* monoclinic SnSi2S6 (space group C2/c): r2SCAN shifted to the HSE06 gap index of refraction at 589 nm almost perpendicular to the ab-plane 2.39, n_b(589 nm) 2.45, refractive index at 589 nm in a direction 4° from the a axis 2.54